bismuth trisulfide (Bi2S3) (space group No. 56)
functional: r²SCAN
longest Bi bond length in the first coordination shell: 3.515 Å

Ti2ScSrBa2O9 (space group No. 164)
functional: MACE-MPA-0 (machine-learned potential)
remark: without LO-TO splitting
highest phonon wavenumber at q = 0 (without LO–TO splitting): 680 cm^-1

PbAgSm (space group No. 186)
functional: PBEsol
a: 4.888 Å
lattice constant c: 7.385 Å
density: 10.11 g/cm³
average nearest-neighbor distance ⟨dNN⟩: 2.982 Å
minimum distance from Pb to its nearest neighbors: 2.861 Å
longest Pb bond length in the first coordination shell: 3.476 Å

Ti5Sc3C8 (space group No. 166)
functional: PET-OMat-S (machine-learned potential)
remark: without LO-TO splitting
highest phonon wavenumber at q = 0 (without LO–TO splitting): 652 cm^-1

Sc5Ag4Zn (space group P4/mmm)
functional: PBEsol
wavenumber of the lowest-lying optical phonon at the Brillouin zone centre (negative if imaginary): 54.47 cm^-1

CdZn7Ba2 (space group No. 115), uniaxially strained by -1% along [110]
functional: r²SCAN
mean transverse strain ε_trans: 0.486 %

CrMgRbCsH6 (space group No. 156), (10-10)-layered antiferromagnetic order
functional: r²SCAN
density: 2.964 g/cm³
average nearest-neighbor distance ⟨dNN⟩: 2.059 Å

strontium orthogermanate (Sr2GeO4) (space group No. 139)
functional: PBEsol
photon energy at which the absorption coefficient reaches 10 μm⁻¹: 4.015 eV
spectral reflectance at 589 nm: 12.71 %
index of refraction at 589 nm: 2.108
k (589 nm): 0.000
index of refraction at 193 nm: 2.432
k (193 nm): 0.883